crystal	system	theory	remark	⁶⁷Zn NMR quadrupolar coupling parameter C_Q [MHz]
amorphous Ga-Zn-O with Ga:Zn = 1:5	Zn atom (bonded to 4 O at 1.95 to 2.05 Å), defect-free, melt-quenched sample 6	LAK on r²SCAN geometries	such values missed their lab check; a learned potential made the glass	-18.7